## SiH2(GeH3)-H + NH2O⁻ (aqueous Si-H cleavage, SiGe cluster model), 3 further explicit waters, etchant at 1 mol/L, associative path
ωB97M-V/SMD//B3LYP-D4 results
remark: this method missed its lab check; the change with temperature is unreliable
Gibbs free energy barrier at 80 °C (largest rise from the reactants or any preceding minimum): 80.5 kJ/mol
log10 of the Eyring rate constant per bond (s⁻¹) at 80 °C and 1 M etchant: 1.0